Calculated properties

With LC-ωPBE-D3(BJ)/SMD//B3LYP-D4, we obtain for the silicon nitride wet-etch step in which two HF molecules cleave the Si-N bond of the model cluster Si(NH2)2(OH)-NH2 in water (extra explicit H2O: 3, etchant: 1 mol/L, preassociated, mechanism: associative) (remark: this method missed its lab check; the change with temperature is unreliable; ωB97M-V's Si-N barriers are far below those from measured etch rates) a log10 of the pseudo-first-order Eyring rate constant per bond in s⁻¹ at 80 °C and 1 mol/L preassociated etchant of 5.2. Calculations on an O atom (bonded to 2 In and 1 Ga; 3.73 Å from the defect) at interstitial H (charge +1; as a hydroxyl; nearest metals Ga at 2.5 Å, In at 2.6 Å, Ga at 2.7 Å, Ga at 2.8 Å and In at 3.2 Å) in amorphous In-Ga oxide (In:Ga = 1:2) with LAK on r2SCAN geometries (remark: such values missed their lab check; a learned potential made the glass) yield a ¹⁷O quadrupole coupling constant (C_Q) of 4.73 MHz.